Calculated properties

At the ωB97X-D3(BJ) level, gaseous SiH2I2⁻ (doublet, anion of: diiodosilane) shows a zero-point energy of 0.462 eV, a lowest harmonic wavenumber ν̃_min of 86 1/cm and a highest normal-mode frequency (harmonic) of 2188 1/cm.